Calculated properties

We ran GGA-PBEsol on neutral Nb<sub>Ti</sub> in Ti<sub>2</sub>NbSi<sub>2</sub> in P4/mbm, no. 127 (supercell of 30 atoms) and found that its DOS within ~0.4 eV of E<sub>F</sub> is 0.473 states/eV per atom. We ran MEAM (force field) on Fe<sub>5</sub>Co(11-20) surface in P-3m1, no. 164 (5.9 Å slab) and found that its γ<sub>surf</sub> is 2.36 J m⁻². When CdInSbS(11-20) surface in R3m, no. 160 (11.0 Å slab) is calculated with r2SCAN+SOC, the valence band maximum below the vacuum level is 5.08 eV. We ran PET-OMat-S (machine-learned potential) on MoWPd4 in Pmmn and found that its volume per atom is 15.1 Å^3/atom. We ran r²SCAN on neutral V<sub>As</sub> (4-fold site) in KMg<sub>2</sub>Cd<sub>2</sub>As<sub>3</sub> in R-3m, no. 166 (supercell of 32 atoms) and found that its average outward relaxation of the first-neighbor shell around the defect is -0.151 Å and its maximum host-atom displacement Δr<sub>max</sub> is 0.238 Å. When Sc<sub>3</sub>PtZn<sub>3</sub>Si<sub>2</sub>(10-10) surface in P-62m, no. 189 (16.9 Å slab) is calculated with GGA-PBEsol, the vacuum work function is 3.41 eV. When the (010) surface of Ag3InSn2 in Cmcm (4.3 Å film) is calculated with HSE, the calculated VBM–CBM gap is 0.00 eV. When Cu<sub>2</sub>Si(10-10) surface in P-62m, no. 189 (4.0 Å slab) is calculated with GGA-PBEsol, the vacuum work function is 4.74 eV. We ran r2SCAN+SOC on Hf substituting for Ti (site 1 of 2) in D024 TiPd3 in P63/mmc (1 in 12) (remark: doubtful: it includes the strain energy of another functional's geometry) and found that its energy of substitution is -0.77 eV. When Ta8W in I4/mmm is calculated with GGA-PBEsol, the incompressibility is 218 GPa. We ran GGA-PBEsol on Er<sub>2</sub>RuAu<sub>3</sub>Sn<sub>2</sub> in P-4m2, no. 115 (remark: doubtful: the cells may differ in a second way, such as a distortion that only some of them made, so their differences needn't come from the stated change) and found that its cell parameter a is 4.567 Å and its lattice constant c is 7.601 Å. We ran r2SCAN+SOC on Au5Sn in R32 and found that its DOS within ~0.4 eV of E<sub>F</sub> is 0.277 states/eV per atom. We ran HSE12s on a 2D sheet of TaNi<sub>2</sub>Te<sub>2</sub> in Pnma, no. 62 (thickness 1 layer) and found that its DOS within ~0.2 eV of E<sub>F</sub> is 0.320 states/eV per atom. We ran r²SCAN on Sb<sub>S</sub> (next to 6 Sr) in Sr<sub>4</sub>PbS<sub>5</sub> in I4/mmm, no. 139 (site fraction 1/25) and found that its cell parameter a is 4.283 Å, its lattice constant c is 30.36 Å, its average nearest-neighbor distance at the 6-coordinate dopant site is 3.188 Å and its relative variation of the volume per atom is 1.567 %. We ran HLE16 on RbNa<sub>2</sub>As in Pmmn, no. 59 (remark: doubtful) and found that its directional harmonic mean hole mass ⟨1/m<sub>h</sub>*⟩⁻¹ is 1.405 mₑ. We ran GGA-PBEsol on Mg3Sc4Ru in P4/mmm (remark: without LO-TO splitting) and found that its highest optical phonon frequency at Γ is 298 cm^-1.